DFT results

We ran DD-PBE0 on HSE06 geometries on the titanium–vacancy complex (Ti_Hf–V_O) in baddeleyite-type hafnium oxide (charge +1, spin 1/2, on the O site with 3 Hf at a mean 2.08 Å, about C1 symmetry, nucleus: Ti with 6 O at 1.96 to 2.28 Å, part of the defect and with the most spin) and found that its atomic spin population (Voronoi partitioning) is 0.868 electrons.
When molybdenum at an interstitial site (Moᵢ) in diamond cubic silicon (#227) (charge +1, spin 1/2, about C3v symmetry, nucleus: Mo with 10 Si at 2.43 to 2.80 Å, part of the defect and with the most spin) is calculated with hybrid DFT (HSE06) (remark: sensitive to the k-mesh), the atomic spin population (Voronoi partitioning) is 0.467 electrons, the atomic s spin population ρs (PAW sphere) is 0.002 electrons and the d-orbital spin population in the atom's PAW sphere is 0.370 electrons.
When a mercury atom occupying a silicon lattice site (Hg_Si) in beta-silicon nitride (#176) (in its lowest form at each charge) is calculated with DFT (r2SCAN) (remark: the supercell may bias an open shell's anisotropy; not checked against measurements), the minimum eigenvalue of the elastic dipole tensor P(q = -1), electron chemical potential at the VBM (positive for a defect that expands the host) is 18.0 eV, the middle eigenvalue of the elastic dipole tensor, charge state -1, EF at the valence band maximum (positive for lattice expansion) is 28.7 eV and the elastic dipole tensor, max. principal value (q = -1, EF at VBM, > 0 for expansion) is 28.9 eV.
When an O vacancy near the interface of SiO2 on the polar faces of 4H-SiC (5.2 Å into the amorphous SiO2 from interface 1, the Si face, (0001), of 4H-SiC against SiO2, total charge 0, reaction: Si-Si + H2O → Si-OH + H-Si) is calculated with HISS (remark: one path at one site in one model; not checked against measurements), the forward barrier height is 1.26 eV, the reverse barrier is 3.53 eV and the energy difference between final and initial states, E_f − Ei is -2.28 eV.
We ran ωB97M-V/SMD//B3LYP-D4 with no outer waters on [Cu(CH₃S)(H₂O)₂] dissolved in water (distorted T-shaped, singlet, ligand bound by 1 thiol S; ligand, in any protonation state: methanethiolate) and found that its HOMO eigenvalue is -7.638 eV, its LUMO eigenvalue (state may have diffuse character) is 0.613 eV, its implicit-solvent free energy of solvation is -105.8 kJ mol⁻¹ and its net dipole moment is 11.08 D.
We ran r2SCAN ΔSCF on r2SCAN+rVV10 geometries on a surface Si atom (bonded to 3 Co and 2 Si, and to Cl of the adsorbate; level with the adsorbate-free surface's top heavy atom) beside reacted GeCl4 (split into Cl3Ge (on Co and Si) and Cl (on Co and Si)) on Si-terminated bare CoSi₂(111) surface (outermost trilayer Si-Co-Si) (coverage 0.91 per nm²) (remark: its lab check passed, but had no case like this; other products may be lower) and found that its Si 2p3/2 core-electron binding energy (CEBE) from EF on a scale anchored to one measured line is 99.75 eV, its Si 2p3/2 chemical shift referenced to the substrate's own Si 2p3/2 line is 0.36 eV, its ΔBE_initial(Si 2p3/2) vs. substrate peak is 0.41 eV and its final-state contribution to the Si 2p3/2 core-level shift relative to the substrate peak is -0.05 eV.
When a Ga atom (neighbours O at 1.79, 1.85 and 1.86 Å; H at 1.61 Å; nearest metal Zn at 2.97 Å; 1.61 Å from the defect) at an O vacancy holding one H (charge +1; as H on metal; the missing O was bonded to 2 Ga and 1 Zn; nearest metals Ga at 1.8 Å, Zn at 2.0 Å, Ga at 2.8 Å, In at 2.9 Å and In at 3.4 Å) in amorphous InGaZnO₄ (a-InGaZnO₄) is calculated with HSE06 on r2SCAN geometries (remark: such values missed their lab check; a learned potential made the glass; includes a lasting rearrangement of the glass), the ⁷¹Ga NMR quadrupolar coupling parameter C_Q is -13.7 MHz and the EFG asymmetry parameter η is 0.08.
We ran r2SCAN ΔSCF on r2SCAN+rVV10 geometries on a C atom (in C8H11O2Si; bonded to 2 C and Si) of reacted SiPh(OMe)3 (split into C8H11O2Si (on O) and CH3O (on Si)) on dehydrated a-SiO₂ surface carrying free OH groups (1.4 per nm²) alongside strained, exposed Si atoms (coverage 0.69 per nm²) (remark: not checked against measurements; one small patch, and a learned potential made the glass; the surface is metastable, as it has a lower form; other products may be lower) and found that its core-level C 1s binding-energy shift (relative to C bonded to 2 C and Si in gaseous SiPh(OMe)3) is -0.57 eV, its initial-state part of the C 1s shift (relative to C bonded to 2 C and Si in gaseous SiPh(OMe)3) is -0.06 eV and its final-state (screening) part of the C 1s shift (relative to C bonded to 2 C and Si in gaseous SiPh(OMe)3) is -0.51 eV.
We ran B2GP-PLYP-D3(BJ)//ωB97X-D3(BJ) on dissociative electron capture by gaseous TiOI to give TiI + O⁻ (remark: not checked against measurements) and found that its thermodynamic threshold energy at 0 K is 5.89 eV.
We ran HSE06 on r2SCAN geometries on an O atom (bonded to 1 In and 2 Ga; 3.88 Å from the defect) at an O vacancy (charge +2; the missing O was bonded to 2 In and 1 Ga; nearest metals Ga at 2.1 Å, In at 2.4 Å, In at 2.7 Å, Ga at 3.0 Å and Ga at 3.4 Å) in non-crystalline In-Ga oxide of metal composition In:Ga = 1:2 (remark: such values missed their lab check; a learned potential made the glass) and found that its ¹⁷O quadrupole coupling C_Q (eQV_zz/h) is -5.97 MHz.
We ran LAK on r2SCAN geometries on an O atom (of a hydroxyl; neighbours Zn at 2.10 Å (which has 4 O), In at 2.21 Å (5 O), In at 2.28 Å (5 O); H at 1.007 Å; 1.01 Å from the defect) at interstitial H (charge +1; as a hydroxyl; nearest metals Ga at 2.5 Å, Zn at 2.6 Å, In at 2.7 Å, Zn at 2.8 Å and In at 3.0 Å) in amorphous In-Ga-Zn oxide (In:Ga:Zn = 2:1:1) (remark: such values missed their lab check; a learned potential made the glass; includes a lasting rearrangement of the glass; the sign means little, as η is near 1) and found that its ¹⁷O quadrupole coupling C_Q (eQV_zz/h) is 3.97 MHz and its EFG asymmetry parameter η is 0.91.
We ran scalar-relativistic PBE0 on an isolated pair of neutral Ar and Hg atoms (lowest electronic state found, classical scattering by the repulsive part of the potential, by centre-of-mass energy) (remark: not checked against measurements) and found that its momentum-transport cross section for collisions at 100 eV is 4.59 Å², its momentum-transport cross section for collisions at 300 eV is 2.79 Å², its momentum-transport cross section for collisions at 1000 eV is 1.52 Å² and its momentum-transport cross section for collisions at 3000 eV is 0.782 Å².
When an O atom (bonded to C, and to Ga of the surface) of intact adsorbed acetic acid on bare (110) face of GaAs (coverage 0.74 per nm²) is calculated with PBEsol ΔSCF on r2SCAN+rVV10 geometries (remark: its lab check passed, but had no case like this; less sure, as electrons probably drifted into a level that the hole pulls down), the O 1s XPS binding energy referred to the vacuum level of the surface before adsorption and calibrated to a single measured peak is 537.85 eV.
When the gas-phase dissociative ionization e⁻ + GeHF2Cl → GeHF2 + Cl⁺ + 2 e⁻ is calculated with CCSD(T)//ωB97X-D3(BJ) (remark: not checked against measurements), the thermodynamic threshold energy at 0 K is 17.07 eV.
When the reaction Zn* + 2 HCl(g) + pyridine(g) → Zn vacancy holding 2 H + ZnCl2(py)(g) (py = pyridine) at a top Zn atom (originally bonded to 3 O) on bare wurtzite ZnO(10-10) (1.34 nm² cell) is calculated with ωB97M-V//r2SCAN+rVV10 (remark: not checked against measurements), the overall reaction energy, normalized per atom removed is -2.38 eV.
We ran PBE0-D3(BJ)/SMD//B3LYP-D4 on the aqueous cleavage of the Ge-F bond of [GeF5-F]²⁻ by acid hydrolysis with H3O⁺ (3 further explicit waters, etchant at 1 mol/L, dissociative path) (remark: this method missed its lab check; the change with temperature is unreliable) and found that its log10(k_Eyring/s⁻¹) per bond at 80 °C with 1 mol/L etchant is 2.8 and its log10(k_Eyring/s⁻¹) per bond at 160 °C with 1 mol/L etchant is 3.0.
We ran optB88-vdW//rev-vdW-DF2 on HCO* → CO* + H* on Rh(111) at a CO precoverage of 6.0 nm⁻² (1.01 nm² cell) (remark: not checked against measurements) and found that its surface reaction energy ΔE, each adsorbate in its own cell is -0.83 eV.
When (Mg, Zr)-codoped w-AlN with Mg on 16.7% and Zr on 16.7% of cation sites ((0001) film at +2% biaxial strain, one quasi-random Al32Mg8Zr8N48 cell) is calculated with DFT-PBEsol (remark: the same calculation in r2SCAN+rVV10 missed its lab check), the kt2 (electromechanical coupling) is 32.6 %.
When Zn on Si's site in 3C-SiC (F-43m) (neutral, 2 unpaired electrons, 1e20 defects/cm³) is calculated with HSE06 (partly with r2SCAN force constants) + T-matrix and Boltzmann transport (remark: the same calculation in r2SCAN missed its lab check; leaves out scattering by the defect's spin or reorientation; may not be converged in the phonon mesh; rough, as its spin state depends on the k-points), the lattice thermal conductivity at 300 K with a boundary scattering length of 20 nm is 29.8 W m⁻¹ K⁻¹, the lattice thermal conductivity at 300 K with a boundary scattering length of 100 nm is 62.0 W m⁻¹ K⁻¹ and the lattice thermal conductivity at 300 K with a boundary scattering length of 1000 nm is 94.7 W m⁻¹ K⁻¹.
We ran r2SCAN+rVV10//rev-vdW-DF2 on the reaction Ir(C2H4)* → Ir* + C2H4* on Ir(111) precovered with 3.9 CO per nm² (1.03 nm² cell) (remark: the same calculation in rev-vdW-DF2 missed its lab check on clean surfaces' barriers; DFT didn't follow the whole path) and found that its activation barrier relative to the adsorbed reactant is 1.42 eV and its ETS − E(separately adsorbed products) is 0.31 eV.
We ran transition-state theory on r2SCAN+rVV10 on the reaction [C5H6O2]H* + Ta(NMe2)5 → [C5H6O2]Ta(NMe2)4* + HNMe2 (Ta(NMe2)5 = pentakis(dimethylamido)tantalum) at a full inhibitor layer of acetylacetone (enol) (bound by Hacac → C5H7O2* + ½ H2; 2.5 per nm²) on bare Ru(0001) (1.57 nm² cell, gas at 10 Pa) (remark: not checked against measurements; from a constrained structure, not a true saddle; with estimated vibrations) and found that its Arrhenius activation energy referenced to the adsorbed state at 250 °C is 0.89 eV, its log10 of the prefactor of the reaction from the adsorbed state in s⁻¹ at 250 °C is 9.0, its log10(k/s⁻¹) from the adsorbed state at 250 °C is 0.5, its base-10 logarithm of the reverse rate coefficient in s⁻¹ at 250 °C is 1.6 and its log10 of the reactive sticking probability at 250 °C is -9.9.
When glide on (111) with slip vector 1/2[11̄0] in Cu (copper) (#225) is calculated with PBEsol on r2SCAN geometries (remark: not checked against measurements), the unstable stacking fault energy γ_usf with relaxation only normal to the slip plane is 584 mJ/m².
When a free-standing (100) film of 6 cation layers cut from monoclinic (P21/c) Hf0.5Zr0.5O2 (Hf and Zr in alternate planes, with 1 HCl taken up on each face per 27 Å² cell) is calculated with r2SCAN+rVV10 (remark: not checked against measurements; sensitive to the arrangement of H), the cation layer 1–2 spacing (numbering from the higher-E_vac side) is 2.256 Å, the cation layer 2–3 spacing (numbering from the higher-E_vac side) is 2.795 Å, the cation layer 3–4 spacing (numbering from the higher-E_vac side) is 2.249 Å, the cation layer 4–5 spacing (numbering from the higher-E_vac side) is 2.793 Å and the cation layer 5–6 spacing (numbering from the higher-E_vac side) is 2.253 Å.
We ran CCSD(T)//ωB97X-D3(BJ) on the gas-phase dissociative ionization e⁻ + HfCl4 → HfCl3⁺ + Cl + 2 e⁻ (remark: not checked against measurements) and found that its thermodynamic threshold energy at 0 K is 13.00 eV.